When a neutral vacancy on the As sublattice (site 2 of 2) in Al4PAs2Sb (R3m) (32 atoms per supercell, pure elements as reference) is calculated with DFT (PBEsol) (remark: doubtful), the formation energy E_f is 3.30 eV.

We ran MACE-MPA-0 (machine-learned potential) on neutral Cu in an interstitial position in In6PAs3Sb2 (Pmm2) (24 atoms per supercell, pure elements as reference) and found that its formation energy E_f is 1.23 eV.

We ran PET-MAD-S 1.6 (machine-learned potential) on a neutral Te vacancy (site 3 of 5) in Hg4ZnTe5 (Cm) (30-atom cell, from the pure elements) and found that its formation energy E_f is 1.61 eV.

When a neutral vacancy on the Al sublattice in Ga2AlSb3 (P3m1) (24 atoms per supercell, pure elements as reference) is calculated with PET-MAD-S 1.6 (machine-learned potential), the formation energy E_f is 2.56 eV.